Simulation summary

rev-vdW-DF2 run on CHCHC(O)CHCHC adsorbed on Mo(110) (remark: this method missed its lab check) finished: E_form (ref. CH4(g), H2O(g), H2(g)) = 3.75 eV